First-principles data

Q: What does DD-RSH-CAM give for Si on P's site in GaAl3P4 (space group P-43m) (an ordered alloy)?
A: The distance from the Si atom to its nearest neighbour, Al (charge +1) is 2.45 Å, the displacement of the Si atom from the lattice site (charge +1) is 0.06 Å, the distance from the Si atom to its nearest neighbour, Ga (charge 0) is 2.38 Å and the displacement of the Si atom from the lattice site (charge 0) is 0.10 Å.

Q: What does r2SCAN+rVV10 give for an interstitial silicon atom in cubic ordered AlSb0.75As0.25 (space group P-43m, no. 215) (an ordered alloy)?
A: The distance from the Si atom to its nearest neighbour, Al (charge +2) is 2.87 Å.